| Compound | Symmetry | Case | Functional | Remark | Result |
|---|---|---|---|---|---|
| Li2MgZnSb2 | P-4m2 | - | BLYP | - | bulk modulus 36 GPa |
| In3GaP3As | Amm2 | (001)-plane biaxial strain: +2% | r²SCAN | without LO-TO splitting | top optical phonon 327 cm⁻¹ |
| Ga2PAs | P3m1 | under +3.38% shear between [11-20] and [1-100] | HSE | without LO-TO splitting | top optical phonon 384 cm⁻¹ |
| K2Na4BiAs | Pmm2 | - | HSE | - | volume 33.2 Å³ per atom |
| Ni4BC | P4/mmm | - | r²SCAN | - | bulk modulus 265 GPa |
| RbAlSi | P-6m2 | - | WC | - | elastic constant C13 4.45 GPa; elastic constant C33 45.46 GPa; elastic constant C44 12.00 GPa; Poisson's ratio (Hill average) 0.224; longitudinal speed of sound in a polycrystal 4.916 km/s; transverse speed of sound in a polycrystal 2.930 km/s |
| 1T-PtS2 | P-3m1 | -1.5% biaxial strain in the (10-10) plane | r²SCAN+D3(BJ) | - | lowest optical phonon at the zone centre (negative if imaginary) 307.2 cm⁻¹ |
| Bi3SbTe6 | Cm | - | PET-OMAD-S+D3(BJ) (machine-learned potential) | - | energy of formation -0.17 eV per atom |
| Nb2Ni | I4/mcm | +1.6% biaxial strain in the (100) plane | r²SCAN | - | density of states within about 0.2 eV of the Fermi level 1.100 states/eV per atom; energy relative to the unstrained cell 6.643 meV/atom; mean in-plane stress, positive in tension 4.228 GPa |
| SnNBr | P4/nmm | - | rVV10+U | - | volume 20.8 Å³ per atom |
| Ca4SeS2Te | Pmmm | - | GGA-PBEsol | - | theoretical smallest direct gap 1.645 eV |
| MnFe2Si | Fm-3m | +1.2% shear strain between [110] and [001] | GGA-PBEsol | - | lowest optical phonon at the zone centre (negative if imaginary) 246.7 cm⁻¹ |
| CaHfO3 | R-3 | - | DFT-LDA | - | theoretical smallest direct gap 5.050 eV |
| CaCdGe | P4/nmm | - | PET-MAD-S 1.6 (machine-learned potential) | - | shear modulus (Hill average) 31.87 GPa; Young's modulus (Hill average) 79.54 GPa; elastic constant C11 99.72 GPa; elastic constant C12 20.55 GPa; elastic constant C13 35.01 GPa; elastic constant C33 93.32 GPa |
| Ba2Pd3Ga | Pmm2 | - | GGA-PBEsol | without LO-TO splitting | top optical phonon 211 cm⁻¹ |
| SbBP2 | P3m1 | - | optB88-vdW | - | theoretical band gap 0.00 eV |